DFT results

bare Ru(0001) surface, reaction Ru(tmm)(CO)3 → Ru(tmm)(CO)3* (between the inhibitors; Ru(tmm)(CO)3 = tricarbonyl(trimethylenemethane)ruthenium) at a full inhibitor layer of pivalic acid (bound by tBuCOOH → C5H9O2* + ½ H2; 3.8 per nm²), less one molecule per cell,, A = 1.57 nm² per cell by r2SCAN+rVV10 (remark: not checked against measurements; the inhibitors move aside, over an unknown barrier) -> ΔE$_{rxn}$ (separated reactants → adsorbed products) -2.75 eV
Mo–F bond cleavage in adsorbed MoF on Mo(110), leaving Mo* and F* by r2SCAN+rVV10//rev-vdW-DF2 (remark: this method puts whole depositions too far uphill) -> reaction energy with each species adsorbed separately 0.12 eV